{"formula": "Ag", "sg": "No. 225", "case": "1/2⟨110⟩ edge dislocation with an B interstitial, dislocation with b = 1/2⟨110⟩ lying along ⟨112⟩ in the (111) slip plane, defect–image distance 9.9 Å along the line", "xc": "PBEsol", "distance from B to its nearest atom (at the core) [Å]": 2.14, "Löwdin charge of B (at the core) [e]": -1.26, "distance of its best site from the core's centre [Å]": 6.6, "excess Voronoi volume of its best site in the clean core [%]": 4.2}